Computed values

[r²SCAN with HSE06 band edges] barium strontium oxide BaSr2O3 (#71), native Sr interstitial (Sr_i), in the growth that favours it most (remark: further charges may be stable): formation energy ΔEf with the Fermi level at the center of the bandgap = 2.77 eV
[r²SCAN] intermetallic ZnIn4Ga (#97): hull distance = 59 meV per atom
[r²SCAN] KCoAu3(CN)6 (P312): main component Vzz of the EFG tensor at Au = -85.6 ×10²¹ V/m², quadrupole asymmetry parameter for gold = 0.07, Au NQCC (absolute value) = 1132 MHz, position of the highest-frequency peak in the gold NQR spectrum = 567 MHz
[r²SCAN] potassium americium oxide K2AmO3 (#12): total magnetic moment per atom = 0.8 μ_B/atom
[r²SCAN+rVV10] KNaHg2Br6 (R-3): main component Vzz of the EFG tensor at Hg = 53.4 ×10²¹ V/m², quadrupole asymmetry parameter for mercury = 0.00, Hg NQCC (absolute value) = 500 MHz, position of the highest-frequency peak in the mercury NQR spectrum = 250 MHz
[HSE06 with spin–orbit coupling] B6C (R-3m), holes: thermoelectric power (TEP) at 600 K with doping of 1e+18 per cubic centimetre = 3 uV/K, thermoelectric power (TEP) at 600 K with doping of 1e+19 per cubic centimetre = 29 uV/K, thermoelectric power (TEP) at 600 K with doping of 1e+20 per cubic centimetre = 216 uV/K, thermoelectric power (TEP) at 600 K with doping of 1e+21 per cubic centimetre = 165 uV/K
[r²SCAN] bismuth iridium sulfide BiIrS (#29): Ir NQCC (absolute value) = 142 MHz, position of the highest-frequency peak in the iridium NQR spectrum = 75.3 MHz
[r²SCAN] Ni2RhIr2 (C2/m), 193Ir Mössbauer spectrum: QS(Ir) = 0.51 mm/s, main component Vzz of the EFG tensor at Ir = 2.93 ×10²¹ V/m², quadrupole asymmetry parameter for iridium = 0.91
[r²SCAN with spin–orbit coupling] cesium platinum oxide Cs3PtO4 (#139): Pt orbital moment for magnetization along the c axis = -0.005 μB, O orbital moment for magnetization along the c axis = 0.029 μB, Pt orbital moment for magnetization along the a axis = 0.162 μB
[r²SCAN+rVV10] La6Au2PN (P21/c): main component Vzz of the EFG tensor at Au = 14.6 ×10²¹ V/m², quadrupole asymmetry parameter for gold = 0.93, Au NQCC (absolute value) = 193 MHz, position of the highest-frequency peak in the gold NQR spectrum = 110 MHz
[r²SCAN with HSE06 band edges] La3AlO6 (Cmc21), Fe on Al's site, in the growth that favours it most (remark: further charges may be stable; Its formation energy is below zero at every Fermi level, so either the crystal takes up this defect in bulk, or a competing phase that would limit it isn't listed): formation energy ΔEf with the Fermi level at the center of the bandgap = -0.19 eV
[HSE06 with spin–orbit coupling] Sb2SeS2 (#12): intrinsic S(600 K) along the σ_max axis = -318 uV/K, zero-doping Seebeck coefficient at 600 K in the third most conductive principal direction = -749 uV/K
[DD-RSH-CAM] diamond cubic Si (Fd-3m), Pt on Si's site: (+/0) charge transition level above the VBM = 0.45 eV, (+/0) charge transition level below the CBM = 0.63 eV, (0/-) charge transition level above the VBM = 0.97 eV, (0/-) charge transition level below the CBM = 0.11 eV; vs experiment: Si (Fd-3m): defect level above the valence band 0.32 eV (for Pt, donor), defect level below the conduction band 0.85 eV (for Pt, donor), defect level above the valence band 0.42 eV (for Pt, acceptor, lower of two levels), defect level below the conduction band 0.23 eV (for Pt, acceptor -/0, substitutional)
[r²SCAN with spin–orbit coupling] magnesiochromite (MgCr2O4): MAE per unit volume = 0.081 MJ/m³, magnetocrystalline anisotropy (MCA) = 0.018 meV per magnetic atom
[r²SCAN] intermetallic Y2ZrIr3 (#194): main component Vzz of the EFG tensor at Ir = 26.9 ×10²¹ V/m², quadrupole asymmetry parameter for iridium = 0.08, Ir NQCC (absolute value) = 531 MHz, position of the highest-frequency peak in the iridium NQR spectrum = 266 MHz
[r²SCAN] intermetallic MgCrIr2 (#123), 193Ir Mössbauer spectrum: QS(Ir) = 0.09 mm/s